DFT results

| Formula | Space group | Functional | Mean distance from the In site to its 4 nearest neighbours [Å] |
|---|---|---|---|
| InSbSeTe2 | C2 | PBEsol | 2.842 |
| In$_{2}$MgSe$_{2}$Te$_{2}$ | C2 | HSE06 | 2.704 |
| InKS$_{2}$ | C2 | r²SCAN | 2.480 |
| C$_{10}$H$_{6}$In$_{2}$F$_{4}$N$_{4}$ | C2/m | HSE06+D3 | 2.047 |